Compound  Space group  Functional  Remark  Result
ordered BeZn₂SeTe₁.₅S₀.₅  Cm  r²SCAN  -  hole effective mass m_h* harmonically averaged over directions 0.305 m_0; Γ-point frequency of the computational cell's topmost phonon branch 525.5 cm-1; ΔH_mix relative to BeZn₂SeTe₂ (P3m1) and BeZn₂SeS₂ (P3m1) 5.917 meV/atom
PtBaSO₆  P312  PBEsol  -  hole effective mass m_h* harmonically averaged over directions 3.415 m_0; isotropic shear modulus μ (Hill approximation) 46.53 GPa; VRH Young's modulus 123.7 GPa; elastic tensor component C11 236.5 GPa; elastic tensor component C12 129.6 GPa
TiMgO₃  C2/m  LDA  -  hole effective mass m_h* harmonically averaged over directions 2.427 m_0
BaSrS2O6  R-3  r2SCAN+D4  -  hole effective mass m_h* harmonically averaged over directions 4.179 m_0
ZnCdMgTeO₆  R3  r²SCAN  -  hole effective mass m_h* harmonically averaged over directions 2.421 m_0
CaMgC3  Pmn21  r²SCAN  -  hole effective mass m_h* harmonically averaged over directions 1.196 m_0; Γ-point frequency of the computational cell's topmost phonon branch 1775 cm-1
GaAuHf  F4̄3m  LMBJ  -  hole effective mass m_h* harmonically averaged over directions 0.733 m_0
Ca₄As₂HI  R3̄m  PBEsol+D3  -  hole effective mass m_h* harmonically averaged over directions 0.471 m_0; isotropic shear modulus μ (Hill approximation) 18.60 GPa; VRH Young's modulus 47.41 GPa; elastic tensor component C11 69.88 GPa; elastic tensor component C12 28.68 GPa
ordered K₀.₅Li₀.₅BO₂  I4̄  r2SCAN+D3(BJ)-ATM  -  hole effective mass m_h* harmonically averaged over directions 2.088 m_0; Γ-point frequency of the computational cell's topmost phonon branch 989.7 cm-1
Pb3Ga2O6  I4/mmm  TASK  -  hole effective mass m_h* harmonically averaged over directions 0.815 m_0
BaAuH3  R3m  r2SCAN+rVV10  -  hole effective mass m_h* harmonically averaged over directions 1.250 m_0
AlNaPo₂  I4/mcm  PBEsol  doubtful  hole effective mass m_h* harmonically averaged over directions 0.373 m_0
PtK₂Se₂  Cmc2₁  PBEsol  -  hole effective mass m_h* harmonically averaged over directions 2.063 m_0; isotropic shear modulus μ (Hill approximation) 12.61 GPa; VRH Young's modulus 33.33 GPa; Hill-averaged Poisson ratio 0.322; polycrystalline longitudinal elastic wave velocity v_l 3.022 km s⁻¹
ordered In₀.₄Ga₀.₂Al₀.₄N  Imm2  r²SCAN  -  hole effective mass m_h* harmonically averaged over directions 0.440 m_0
Zn₂Li₂Ca₃P₄  P3̄m1  r2SCAN+SOC  -  hole effective mass m_h* harmonically averaged over directions 0.310 m_0
ordered Sr₂PCl₀.₅Br₀.₅  P2/m  WC  -  hole effective mass m_h* harmonically averaged over directions 0.806 m_0